DFT results

| Compound | Space group | System | Functional | Remark | Result |
|---|---|---|---|---|---|
| amorphous InGaZnO4 of low density (5.53 g/cm³) | - | Ga atom (bonded to 4 O; 3.99 Å from the defect) at an O vacancy holding two H (charge +2; as one H on metal and a hydroxyl; the missing O was bonded to 3 In and 1 Ga; nearest metals Ga at 1.9 Å, In at 2.3 Å, In at 2.4 Å, In at 2.6 Å and In at 3.5 Å) | LAK on r2SCAN geometries | such values missed their lab check; a learned potential made the glass; includes a lasting rearrangement of the glass | ⁷¹Ga C_Q 17.9 MHz |
| Al<sub>2</sub>Ca | Fd-3m | vacant Al site (Vac<sub>Al</sub>) | RPBE + defect scattering theory | not checked against measurements | residual resistivity increase per at.% of defects, dilute limit 15.3 μΩ cm per at.% |
| Ta(CH<sub>3</sub>O)<sub>4</sub> on the Al-terminated (110) surface of Al<sub>3</sub>Ta | - | - | RPBE//rev-vdW-DF2 | the same calculation in rev-vdW-DF2 missed its lab check | E<sub>f</sub> (vs. Ta(s), CH<sub>4</sub>(g), H<sub>2</sub>O(g), H<sub>2</sub>(g)) 1.62 eV |
| Ta<sub>36</sub>Al<sub>24</sub>N<sub>40</sub> (amorphous) | - | amorphized by a melt-quench cycle | DFT (PBEsol) | a learned potential made the glass | DOS at the Fermi level 0.33 states/(eV atom) |
| SiO<sub>2</sub>/4H-SiC (polar faces, model 4) | - | regular C-C bond with added H (charge +1; 0.2 Å into the 4H-SiC from the interface at the Si face (0001) of 4H-SiC; nearest its centre are C at 1.1 Å, H at 1.4 Å and C at 1.5 Å) in a stack | PBEsol on HSE06 geometries | atoms' shifts narrowly missed their lab check; one small model of the interface; the passivant doesn't stay bonded at the defect | defect-induced C 1s BE shift in the initial-state approximation (one atom, 1.1 Å from the defect center) 0.63 eV; defect-induced C 1s BE shift in the initial-state approximation (one atom, 1.5 Å from the defect center) 0.51 eV; defect-induced Si 2p BE shift in the initial-state approximation (one atom, 1.9 Å from the defect center) 1.06 eV; defect-induced O 1s BE shift in the initial-state approximation (one atom, 2.1 Å from the defect center) 2.82 eV; defect-induced Si 2p BE shift in the initial-state approximation (one atom, 2.3 Å from the defect center) 0.48 eV; defect-induced C 1s BE shift in the initial-state approximation (one atom, 2.6 Å from the defect center) 0.40 eV |
| the gas-phase ligand exchange TaBr5 + Al(CH3)2Cl → TaBr4Cl + Al(CH3)2Br | - | - | ωB97X-D3(BJ) | - | d(Ta-Br) for the reacting bond of reactant 1 2.46 Å; Mayer bond order of the reacting Ta-Br bond in the first reactant 1.15; first reactant's Hirshfeld charge on tantalum 0.48 e; r(Al-Cl) for the reacting bond of reactant 2 2.11 Å; Mayer bond order of the second reactant's reacting aluminum–chlorine bond 1.14; Hirshfeld charge on Al in the second reactant 0.58 e |
| aqueous conversion of [Ni(SO4)(OH)(H2O)4]⁻ (octahedral, triplet, ligand bound by 1 sulfuryl O) to [Ni(SO4)(OH)(H2O)3]⁻ (square pyramidal, triplet, ligand bound by 1 sulfuryl O) | - | balanced by liquid water; ligand, in any protonation state: sulfate | PBE0-D3(BJ)/SMD//B3LYP-D4 with no outer waters | not checked against measurements | standard free energy change ΔG° at 25 °C 3.4 kJ mol⁻¹ |
| TiSi2 | Fddd | randomly placed Si atoms on Ti sites, 2.9 per 100 lattice sites, or 9% of the Ti sites | DFT (PBEsol) | - | N(E<sub>F</sub>) 0.39 states/(eV atom) |
| EtOH adsorbed on a free monolayer of MoS2 | - | associative (non-dissociative) adsorption at 0.72 nm⁻² | r2SCAN+rVV10 | not checked against measurements | adsorption energy, defined as E(adsorbate/surface) − E(surface) − E(free adsorbate) -0.29 eV |
| gaseous MoH6 | - | name: molybdenum hexahydride | PBE0-D3(BJ)//ωB97X-D3(BJ) | not checked against measurements | vertical ionization potential 10.55 eV; ionization energy (adiabatic, cation rearranged) 7.53 eV; EA_vert 0.75 eV; adiabatic electron affinity (AEA) 1.45 eV; anion vertical electron detachment energy (VEDE) 2.59 eV |
| Mg-doped wurtzite ZnO with Mg on 33.3% of cation sites | - | (0001) film, equibiaxial strain -2%, one SQS realization, cell contents Zn<sub>32</sub>Mg<sub>16</sub>O<sub>48</sub> | DFT (r2SCAN) | not checked against measurements | c-axis longitudinal speed of sound under open-circuit conditions 7.30 km/s |
| AlN(0001) with three NH<sub>2</sub> and one NH<sub>3</sub> per four surface Al atoms | - | reaction MoO2Br2 → MoO2Br2* (in which the surface's N-H bond parts), slab cell with a surface area of 1.00 nm² | r2SCAN+rVV10 | the polar slab has an unscreened field | partial charge of the reacting N atom at the transition state from Bader analysis -1.61 e; partial charge of the reacting Mo atom at the transition state from Bader analysis 2.40 e; partial charge of the reacting Br atom at the transition state from Bader analysis -0.55 e |
| tetragonal (P42/nmc) ZrO2 with Zn on 3.12% of the cation sites and compensating vacancies on 1.56% of the O sites | - | clamped to the polar phase's (001) plane at 0% biaxial strain, in its own lowest orientation, one quasi-random Zr31ZnO63 cell | DFT-LDA | not checked against measurements | mean high-frequency relative permittivity 5.49 |
| NH<sub>2</sub>/NH-terminated β-Si<sub>3</sub>N<sub>4</sub>(0001) (6.0 NH<sub>2</sub> nm⁻², 6.0 NH nm⁻²) | - | band of the symmetric N-H stretch of hydrogen-bonded NH2 bonded to Si (one mode per cell) at the reacting site before the step N-MoCl4* + NH3 → N-MoCl3(NH2)* + HCl (earlier: MoCl5 binds at N-H and loses Cl as HCl; one surface proton had also moved), A<sub>cell</sub> = 1.5 nm² | DFT (PBEsol) | such values missed their lab check in r2SCAN+rVV10 | ν̃_harm 3315 cm⁻¹ |
| cubic indium monophosphide | F-43m | O substituting for P (O<sub>P</sub>), charge state q = 0, spin S = 1/2, defect density 1×10²⁰ cm⁻³ | PBEsol (partly with r2SCAN force constants) + T-matrix and Boltzmann transport | the same calculation in r2SCAN missed its lab check; leaves out scattering by the defect's spin or reorientation | average phonon-defect relaxation rate 1/τ at 0.5 THz, mass mismatch only 0.00099 ns⁻¹; average phonon-defect relaxation rate 1/τ at 1 THz, mass mismatch only 0.021 ns⁻¹; average phonon-defect relaxation rate 1/τ at 1.5 THz, mass mismatch only 0.21 ns⁻¹; average phonon-defect relaxation rate 1/τ at 2 THz, mass mismatch only 0.84 ns⁻¹; average phonon-defect relaxation rate 1/τ at 3 THz, mass mismatch only 0.11 ns⁻¹ |
| aqueous cleavage of the Si-O bond of Si-OH at a corner of the cage Si4O6, whose other corners bear H (a cluster model of SiO2) by HF with H3O⁺ | - | explicit solvation by 3 extra waters, 1 molar etchant in preassociated form, associative channel | ωB97M-V/SMD//B3LYP-D4 | this method missed its lab check; the change with temperature is unreliable | overall free-energy barrier ΔG‡ (80 °C, largest climb from the reactants or any earlier minimum) 61.6 kJ mol⁻¹; log10(k<sub>Eyring</sub>/s⁻¹) per bond at 80 °C with 1 mol/L pre-associated etchant 3.8 |
| adsorbate-free Ir (111) facet | - | C atom (bonded to O and S, and to Ir of the surface) of intact adsorbed COS, 0.98 nm⁻² coverage | r2SCAN ΔSCF on r2SCAN+rVV10 geometries | not checked against measurements; at best metastable, as a reacted form is lower | binding-energy shift ΔE<sub>b</sub> of the C 1s photoemission peak after adding the work function of the surface without adsorbates, taking C attached to O and S in gas-phase COS as zero -3.41 eV; initial-state part of the C 1s shift (relative to C bonded to O and S in gaseous COS, after adding the adsorbate-free surface's work function) 0.65 eV; final-state (screening) part of the C 1s shift (relative to C bonded to O and S in gaseous COS, after adding the adsorbate-free surface's work function) -4.06 eV |
| anatase (titanium(IV) oxide) | - | In substituting for Ti (In<sub>Ti</sub>) | DD-RSH-CAM | this method missed its lab check on levels | zero-phonon line for electron capture in charge state 0 2.93 eV; d<sub>FC</sub> (electron capture, initial charge state 0) 1.49 eV; average phonon energy for electron capture in charge state 0 59 meV; lower bound on the Huang–Rhys factor S for electron capture in charge state 0 25.4; classical electron capture barrier for charge state 0 0.35 eV; luminescence band maximum for radiative capture of an electron by the defect with charge 0 1.44 eV |
| an adatom of O on free-standing monolayer arsenene (buckled honeycomb) | - | - | hybrid DFT (HSE06) | such sites, shapes and spins missed their lab check | total magnetic moment (spin only) in charge state 0 0.0 Bohr magnetons; d<sub>min</sub>(O–As) in charge state 0 1.79 Å; elevation of the oxygen atom above the sheet's outer plane of atoms with charge 0 0.69 Å; Bader partial charge on the O atom, cell charge 0 -1.20 e; total magnetic moment (spin only) in charge state -2 0.0 Bohr magnetons; d<sub>min</sub>(O–As) in charge state -2 1.87 Å |
| α-cristobalite SiO2(101) with 4.9 single silanols per nm² | - | reaction O-AlMe(OiPr)* + O → O-Al(OiPr)(CH2)* + OH (hydrogen abstraction by a radical; following O-H* + AlMe2(OiPr) → O-AlMe(OiPr)* + CH4; the grafted Al is bonded to one O and one OH of the surface), 1.63 nm² cell | transition-state theory on HSE06-D3(BJ)//r2SCAN+rVV10 | not checked against measurements; a lower path may exist | log10 of the number of barrier crossings per second per free site from the gas at 1 Torr, 100 °C 4.4; log10 of the number of barrier crossings per second per free site from the gas at 1 Torr, 200 °C 4.4; log10 of the number of barrier crossings per second per free site from the gas at 1 Torr, 300 °C 4.4; log10 of the number of barrier crossings per second per free site from the gas at 1 Torr, 400 °C 4.5 |
| one added water molecule (whole or as two hydroxyls) in amorphous In-Ga oxide (In:Ga = 1:1) | - | Fermi level at the conduction band minimum, against water vapour | HISS | a learned potential made the glass; not checked against measurements, and a related check on crystals missed; without dispersion | standard deviation over sites beside voids of the formation energy (charge 0, as two hydroxyls) 0.25 eV; standard deviation over sites beside voids of the formation energy (charge 0, as a whole molecule) 0.31 eV |
| gas-phase CFCl<sub>3</sub> fragmenting into CCl<sub>3</sub> and atomic fluorine | - | - | PBE0-D3(BJ)//ωB97X-D3(BJ) | not checked against measurements | BDE(0 K) 4.32 eV |
| Zn(acac)2 adsorbed on bare Cu(111) | - | associative (non-dissociative) adsorption at 0.67 nm⁻² | r2SCAN+rVV10 | - | Q<sub>Bader</sub>(adsorbate), net -0.21 e; work function shift upon adsorption -0.88 eV |
| amorphous mixed oxide of indium, gallium and zinc in the atomic proportions 2:1:2 | - | O atom (neighbours Zn at 1.92 Å (which has 4 O), Zn at 1.94 Å (4 O), In at 2.01 Å (4 O); 3.12 Å from the defect) at an O vacancy (charge +2; the missing O was bonded to 3 In; nearest metals In at 2.5 Å, In at 2.5 Å, In at 2.5 Å, In at 3.3 Å and Zn at 3.4 Å) | LAK with a full core hole on r2SCAN geometries | such values missed their lab check; a learned potential made the glass; includes a lasting rearrangement of the glass | O K-edge onset energy relative to that of the same atom in the defect-free cell -1.38 eV; shift in the center of gravity of the O K-edge absorption relative to the same atom without the defect -0.02 eV |